Simulation summary

- MnCoPd2Ni6 (#5): r2SCAN density of states within about 0.4 eV of the Fermi level 0.873 states/eV per atom, spin polarisation near the Fermi level -66.51 %, largest spin moment on one atom 3.692 μB
- Pd6NiAg (P4/mmm): r2SCAN density of states within about 0.4 eV of the Fermi level 1.038 states/eV per atom, spin polarisation near the Fermi level -42.12 %, largest spin moment on one atom 1.106 μB
- MgZnS2 (#122), (110)-oriented surface, 9.8 Å film: TM (remark: doubtful: it includes the strain energy of another functional's geometry) surface energy 0.63 J/m²
- Mg2HgZn2Te5 (#44): HISS computed smallest direct gap 2.103 eV, hole mass (harmonic mean over directions) 0.389 m_e